Task: estimate the r2SCAN+rVV10 shifted to the HSE06 gap result for CsNpBr6 [#166].
Answer: ordinary-ray index of refraction at a wavelength of 589 nm 2.38 and RI at 589 nm (along c) 2.30

Q: What does DFT-HSE06 give for C4H12BrN [#129]?
A: The calculated direct band gap is 6.16 eV, the calculated Eg (with SOC) is 5.99 eV and the calculated direct gap Eg,dir with spin-orbit coupling included is 6.02 eV.

Task: estimate the DFT-r2SCAN result for Rb2Sn(PO4)2 [#147].
Answer: stiffness coefficient c15 0.5 GPa

Task: estimate the r2SCAN+rVV10 result for SrLaTe2 [#166].
Answer: ħω_p (intraband, unscreened) 3.56 eV, smallest principal Drude plasma energy ħω_p 3.13 eV, lowest plasmon frequency 10.20 eV, total solar absorptance of an opaque surface 68 %, T_lum (film thickness 10 nm) 83 % and width of the hyperbolic region 0.00 eV

Task: estimate the r2SCAN+rVV10 result for C9H9N3O6 [#2].
Answer: electron band mass 4.10 m_0

Q: What does DFT-r2SCAN give for TiV3Ga2C2 [#156]?
A: The average atomic basin volume of titanium from Bader analysis is 9.4 Å^3, the average atomic basin volume of vanadium from Bader analysis is 9.5 Å^3, the average atomic basin volume of gallium from Bader analysis is 18.7 Å^3 and the average atomic basin volume of carbon from Bader analysis is 11.1 Å^3.

Q: What does DFT-HSE06 give for Ta3SeIBr6 [#156]?
A: The calculated band gap is 1.5 eV.

Q: What does r2SCAN+rVV10 give for C12H16CaK2N12O16 [#12]?
A: The calculated band gap is 5.1 eV.